* YNiBi in P6_3mc: DFT-r2SCAN field gradient Vzz (Bi) 18.9 ×10²¹ V/m², field gradient's asymmetry (Bi) 0.00, quadrupole coupling size (Bi) 192 MHz, highest NQR line (Bi) 32.1 MHz
* Ru2WAl in P4/mmm: DFT-r2SCAN field gradient Vzz (Al) -0.49 ×10²¹ V/m², field gradient's asymmetry (Al) 0.00, quadrupole coupling size (Al) 1.72 MHz, highest NQR line (Al) 0.516 MHz
* Ba4Au3In in Pmm2: DFT-r2SCAN field gradient Vzz (In) 7.97 ×10²¹ V/m², field gradient's asymmetry (In) 0.31, quadrupole coupling size (In) 149 MHz, highest NQR line (In) 24.6 MHz
* Cu4GaTe5 in R3m: r2SCAN+rVV10 field gradient Vzz (Ga) -5.27 ×10²¹ V/m², field gradient's asymmetry (Ga) 0.00, quadrupole coupling size (Ga) 21.8 MHz, highest NQR line (Ga) 10.9 MHz
* IrSF in R3m: r2SCAN+rVV10 field gradient Vzz (S) -12.1 ×10²¹ V/m², field gradient's asymmetry (S) 0.00, quadrupole coupling size (S) 20.2 MHz, highest NQR line (S) 10.1 MHz, field gradient Vzz (F) -3.17 ×10²¹ V/m², field gradient's asymmetry (F) 0.00
* Sc2Mn5AlB2 in P4/mbm: DFT-r2SCAN field gradient Vzz (Sc) 1.36 ×10²¹ V/m², field gradient's asymmetry (Sc) 0.30, quadrupole coupling size (Sc) 7.26 MHz, highest NQR line (Sc) 1.54 MHz, field gradient Vzz (Al) 0.89 ×10²¹ V/m², field gradient's asymmetry (Al) 0.00
* AgCrZrS4 in P2/m: DFT-r2SCAN field gradient Vzz (Zr) -1.86 ×10²¹ V/m², field gradient's asymmetry (Zr) 0.03, quadrupole coupling size (Zr) 7.93 MHz, highest NQR line (Zr) 2.38 MHz
* Cs2AcNp3O12 in C2/m: r2SCAN+U field gradient Vzz (Cs) 7.55 ×10²¹ V/m², field gradient's asymmetry (Cs) 0.63, quadrupole coupling size (Cs) 0.626 MHz, highest NQR line (Cs) 0.129 MHz, field gradient Vzz (Ac) -20.9 ×10²¹ V/m², field gradient's asymmetry (Ac) 0.72